First-principles data

Crystal  Symmetry  System  Method  Result
CoNi2PdPt  Pm  superlattice period 1 + 1  EAM (force field)  bulk modulus 190 GPa
InGaAl4P2As4  Pmm2  1 + 1 superlattice  DFT (PBE)  hole mass (harmonic mean over directions) 0.216 m_e